First-principles data

- polar orthorhombic (Pca21) HfO₂ with Gd on 6.25% of the cation sites and compensating vacancies on 1.56% of the O sites, biaxially strained (-3%) (111) film, one Hf₃₀Gd₂O₆₃ special quasi-random supercell, monodomain state, direction 1 the long axis and direction 3 the polar axis, with P measured from fluorite: PBEsol (remark: not checked against measurements) second-order elastic constant C11 417 GPa, second-order elastic constant C22 396 GPa, second-order elastic constant C33 384 GPa, second-order elastic constant C23 141 GPa, second-order elastic constant C13 151 GPa, second-order elastic constant C12 184 GPa
- lutetium-doped wurtzite GaN (8.33% of cation sites), (0001) film, biaxial strain ε = 0%, one Ga₄₄Lu₄N₄₈ quasirandom cell, no domain walls: r²SCAN (remark: not checked against measurements) second-order elastic constant C11 327 GPa, second-order elastic constant C12 132 GPa, second-order elastic constant C13 106 GPa, second-order elastic constant C33 339 GPa, second-order elastic constant C44 89 GPa
- cadmium-doped wurtzite ZnO (25% of cation sites), (0001) film, biaxial strain ε = +1%, one Zn₃₆Cd₁₂O₄₈ quasirandom cell, no domain walls: r²SCAN (remark: not checked against measurements) second-order elastic constant C11 184 GPa, second-order elastic constant C12 117 GPa, second-order elastic constant C13 104 GPa, second-order elastic constant C33 165 GPa, second-order elastic constant C44 34 GPa
- Hf₀.₅Zr₀.₅O₂:(Ta,N) in the polar Pca2₁ phase, 3.12% cation-site Ta and 1.56% anion-site N, zero external stress, one Zr₁₆Hf₁₅TaO₆₃N SQS supercell, one domain, index 1 for the long axis and 3 for the polar axis, pointing along P relative to fluorite: PBEsol (remark: not checked against measurements) second-order elastic constant C11 379 GPa, second-order elastic constant C22 390 GPa, second-order elastic constant C33 381 GPa, second-order elastic constant C23 130 GPa, second-order elastic constant C13 116 GPa, second-order elastic constant C12 148 GPa
- lanthanum-doped wurtzite Al₀.₇₅Sc₀.₂₅N (2.08% of cation sites), no applied stress, one SQS realization with cell contents Al₃₅Sc₁₂LaN₄₈, uniformly poled (one domain): HSE06 (remark: not checked against measurements) second-order elastic constant C11 319 GPa, second-order elastic constant C12 144 GPa, second-order elastic constant C13 127 GPa, second-order elastic constant C33 248 GPa, second-order elastic constant C44 100 GPa
- polar orthorhombic (Pca21) ZrO₂ with Be on 3.12% of the cation sites and compensating vacancies on 1.56% of the O sites, biaxially strained (-2%) (001) film, one Zr₃₁BeO₆₃ special quasi-random supercell, monodomain state, direction 1 the long axis and direction 3 the polar axis, with P measured from fluorite: LDA (remark: not checked against measurements) second-order elastic constant C11 422 GPa, second-order elastic constant C22 386 GPa, second-order elastic constant C33 400 GPa, second-order elastic constant C23 146 GPa, second-order elastic constant C13 147 GPa, second-order elastic constant C12 197 GPa
- polar orthorhombic (Pca21) Hf₀.₅Zr₀.₅O₂ with Y on 6.25% of the cation sites and compensating vacancies on 1.56% of the O sites, biaxially strained (-1%) (001) film, one Hf₁₅Zr₁₅Y₂O₆₃ special quasi-random supercell, monodomain state, direction 1 the long axis and direction 3 the polar axis, with P measured from fluorite: LDA (remark: not checked against measurements) second-order elastic constant C11 422 GPa, second-order elastic constant C22 396 GPa, second-order elastic constant C33 399 GPa, second-order elastic constant C23 144 GPa, second-order elastic constant C13 145 GPa, second-order elastic constant C12 189 GPa
- wurtzite GaN with In on 33.3% of the cation sites, (0001) film at -2% biaxial strain, one quasi-random Ga32In16N48 cell, single domain: r2SCAN+rVV10 (remark: not checked against measurements) second-order elastic constant C11 329 GPa, second-order elastic constant C12 153 GPa, second-order elastic constant C13 109 GPa, second-order elastic constant C33 369 GPa, second-order elastic constant C44 72 GPa